[HSE] wurtzite aluminum nitride [P6_3mc], sulfur–gallium defect pair (S_N–Ga_Al), charge 0, spin 1/2, about Cs symmetry, nucleus: Al with 4 N at 1.89 to 1.92 Å, 2.64 Å from the atom with the most spin, mean of 2 alike (remark: the isotropic part lacks core polarization): principal ²⁷Al hyperfine value (smallest in size) = 8.92 MHz, principal ²⁷Al hyperfine value (middle in size) = -9.45 MHz, principal ²⁷Al hyperfine value (largest in size) = -9.50 MHz